{"formula": "CuMn2Cl6", "sg": "C2/m", "xc": "r²SCAN+U+rVV10", "magnetic moment [μB per atom]": 0.0}